Simulation summary

Mo3 Se8 Ta1 in Pm / DFT (LDA) (remark: doubtful: the average over energy may be far from the value at the Fermi level itself, and can even change the other way) / density of states N(E) averaged over approximately EF ± 0.4 eV: 0.342 states/eV per atom